Calculations on a Si atom (in a molecule with no bond to the surface; bonded to O and 3 C) of intact adsorbed SiMe3(OEt) on (2×1)-reconstructed Si(100) surface with one Si–OH and one Si–H per dimer, all Si–OH on the same side of the row (adsorbate coverage of 0.85 per nm²) with r²SCAN ΔSCF on r²SCAN+rVV10 geometries (remark: its lab check passed, but had no case like this; the surface is metastable, as it has a lower form) yield a core-level Si 2p3/2 binding energy (from the vacuum level of the adsorbate-free surface, calibrated to one measured line) of 106.24 eV, a core-level Si 2p3/2 binding-energy shift (relative to the substrate's own line) of 2.67 eV, an initial-state part of the Si 2p3/2 shift (relative to the substrate's own line) of 0.55 eV and a final-state (screening) part of the Si 2p3/2 shift (relative to the substrate's own line) of 2.12 eV.